Simulation summary

We ran HSE06 on V4O3F9 (space group P1, #1) and found that its computed bandgap energy is 2.22 eV.

When GaSc6S4 (space group Cmcm, #63) is calculated with r2SCAN, the Im ε_inter at ħω = 0.5 eV is 67, the Im ε_inter at ħω = 0.75 eV is 40, the Im ε_inter at ħω = 1 eV is 28, the Im ε_inter at ħω = 1.25 eV is 24, the Im ε_inter at ħω = 1.5 eV is 16 and the Im ε_inter at ħω = 2 eV is 12.

We ran r2SCAN on Sn2Rh3Ac (space group P6/mmm, #191) and found that its DOS at EF with SOC is 0.32 per eV per atom.

We ran r²SCAN+rVV10 on Rb3Pr2HoTe6 (space group C2/m) and found that its splitting of the top two valence bands is 0.00 eV.

When CuPt6Mg5 (space group Immm, #71) is calculated with r2SCAN, the bulk modulus B is 148 GPa.

We ran r²SCAN+U on Ni2Ra2CsF9 (space group R3m, #160) and found that its ΔEf is -3.20 eV/atom.

We ran r²SCAN shifted to the HSE06 gap on BeCdSe2 (space group Pmn21, #31) and found that its zero-frequency electronic refractive index is 2.45, its high-frequency dielectric constant is 5.98, its real refractive index (589 nm) is 2.60, its long-wavelength refractive-index anisotropy is 0.113, its refractive-index anisotropy at 589 nm is 0.128 and its direct optical absorption onset E_onset at 1 μm⁻¹ is 2.64 eV.

We ran r2SCAN on AlPtRuFe (space group F-43m, #216) and found that its Im ε_inter at ħω = 0.5 eV is 19, its Im ε_inter at ħω = 0.75 eV is 15, its Im ε_inter at ħω = 1 eV is 17, its Im ε_inter at ħω = 1.25 eV is 18, its Im ε_inter at ħω = 1.5 eV is 17 and its Im ε_inter at ħω = 2 eV is 25.

When Ni2TaSe2S (space group P21/m, #11) is calculated with r²SCAN+rVV10, the small-sphere absorption in water over the 400–700 nm range is 10 μm²/μm³ and the small-sphere absorption in water over the 700–1350 nm range is 5.2 μm²/μm³.

When Zr3Co2Zn (space group P4/mmm) is calculated with r2SCAN, the absolute value of the nuclear quadrupole coupling constant of zinc is 1.75 MHz and the highest Zn NQR frequency is 0.524 MHz.

When Pb2Cs3I7 (space group I4/mmm, #139) is calculated with r²SCAN+rVV10, the cesium 5p occupation number per atom is 6.0, the DOS-weighted average of E − E_VBM over occupied Cs 5p states is -8.16 eV, the lead 6s occupation number per atom is 2.0, the DOS-weighted average of E − E_VBM over occupied Pb 6s states is -7.15 eV, the lead 6p occupation number per atom is 1.7 and the iodine 5p occupation number per atom is 5.5.

We ran r2SCAN on BaF (barium monofluoride) (space group R-3m, #166) and found that its small-sphere absorption in water over the 400–700 nm range is 54 μm²/μm³ and its small-sphere absorption in water over the 700–1350 nm range is 14 μm²/μm³.

We ran r2SCAN on Ag4SeO4I2 (space group Pna21, #33) and found that its silver 4d occupation number per atom is 9.9, its DOS-weighted average of E − E_VBM over occupied Ag 4d states is -2.44 eV, its selenium 4p occupation number per atom is 1.4, its DOS-weighted average of E − E_VBM over occupied Se 4p states is -6.82 eV, its iodine 5p occupation number per atom is 5.4 and its DOS-weighted average of E − E_VBM over occupied I 5p states is -2.43 eV.

We ran r2SCAN on Zn2Cu3 (space group C2/m, #12) and found that its Vzz at the Zn nucleus is -0.82 ×10²¹ V/m², its ηQ(Zn) is 1, its absolute value of the nuclear quadrupole coupling constant of zinc is 2.43 MHz and its highest Zn NQR frequency is 0.642 MHz.

When Fe2CrP3O12 (space group R-3c, #167) is calculated with r²SCAN+U, the me* in the ab plane is 8.8 m₀ and the electron effective mass along [001] is 3.6 m₀.

We ran r²SCAN+U on VAlCe2O6 (space group P21/c, #14) and found that its Vzz at the Al nucleus is -0.96 ×10²¹ V/m², its ηQ(Al) is 0.68, its absolute value of the nuclear quadrupole coupling constant of aluminum is 3.42 MHz, its highest Al NQR frequency is 0.953 MHz, its Vzz at the V nucleus is -8.38 ×10²¹ V/m² and its ηQ(V) is 0.07.

When Cs3Al2P3 (space group P21/m) is calculated with r²SCAN+rVV10, the electron effective mass mn* (density of states) is 0.50 m₀, the conduction-band effective DOS at room temperature is 8.8e+18 cm⁻³, the energy of the next conduction band above the lowest one is 0.33 eV, the hole mass is 1.5 m₀, the density-of-states mass md* for holes is 2.7 m₀ and the 300 K effective density of valence-band states NV is 1.1e+20 cm⁻³.

When Ga2BaSiSe6 (space group P1, #1) is calculated with r²SCAN+rVV10 shifted to the HSE06 gap, the index of refraction at 589 nm along a principal axis tilted 25° from a is 2.63, the real part of the refractive index at 589 nm with the electric field 42° off the b axis is 2.64 and the real part of the refractive index at 589 nm with the electric field 49° off the b axis is 2.73.

We ran r2SCAN on Al12PtLa4 (space group Im-3m, #229) and found that its Im ε_inter at ħω = 3 eV is 18 and its Im ε_inter at ħω = 5 eV is 7.7.

We ran r2SCAN on Sc6C2PS3 (space group C2/m, #12) and found that its Sc 3d projected DOS at the Fermi level (states/eV per Sc atom) is 0.31, its C 2p projected DOS at the Fermi level (states/eV per C atom) is 0.045, its P 3p projected DOS at the Fermi level (states/eV per P atom) is 0.035 and its S 3p projected DOS at the Fermi level (states/eV per S atom) is 0.034.

When Sn4Ir3MgLa2 (space group P-4m2, #115) is calculated with r2SCAN, the DOS at EF with SOC is 0.60 per eV per atom.

When PuCoCsCl6 (space group C2, #5) is calculated with r²SCAN+U, the magnetic moment per atom is 0.22 μ_B/atom.

When HfScY (space group Cmcm, #63) is calculated with r2SCAN, the density of states at the Fermi level is 1.24 per eV per atom.

We ran r²SCAN+rVV10 on PaCuTlSe3 (space group Cmcm, #63) and found that its ΔEf is -1.05 eV/atom.